Computed values

Calculations on Ta2Mo4CrWN4 [I4mm] with PBEsol yield a net spin moment of 0.18 μB/atom.